We ran HSE06 on the (010) orthorhombic Cd2HgS3 surface [Cmc21] (10.8 Å film) and found that its IP is 6.37 eV.
When the (110) surface of Sr2In3Bi2 [C2/m] (14.2 Å film) is calculated with PBEsol, the surface energy is 0.44 J/m^2.
We ran PBEsol on the (100) tetragonal RbNa2NiO2 surface [I4/mmm] (4.6 Å film) and found that its calculated VBM–CBM gap is 0.00 eV.
We ran TPSS on the (010) orthorhombic ordered Mg0.5Cd0.5S surface [Pna21] (4.1 Å film) and found that its calculated smallest valence-to-conduction band gap at the same k-point is 3.223 eV.